1. S$_{4}$Se$_{2}$Zr$_{3}$ [C2/m]: r²SCAN+rVV10 (remark: doubtful) effective mass of electrons 0.56 m_e
2. AlGa$_{3}$InP$_{5}$(11-20) slab [R3m], 7.8 Å film: HSE06 calculated lowest direct bandgap 2.375 eV
3. Mg3Zn2O5 [C2/m], (100) surface, 4.3 Å film: PBE E$_{vac}$ − E$_{F}$ 5.33 eV
4. CeO$_{6}$Th$_{2}$(0 0 1) slab [Immm], 5.8 Å film: PBEsol ionisation energy 4.16 eV
5. BiS$_{2}$Tl [R-3m], neutral sulfur-on-bismuth antisite, 28-atom cell, from the pure elements: MACE-MPA-0 (machine-learned potential) E$_{f}$ 2.77 eV
6. S$_{4}$TaW [P-6m2]: r²SCAN+D3(BJ) heat of formation -1.10 eV per atom
7. AuHf$_{4}$Zn [C2/m]: PBEsol atomic volume 19.5 A^3/atom
8. Mo$_{3}$N$_{4}$Ti [P6$_{3}$/mmc]: PBEsol heat of formation -0.92 eV per atom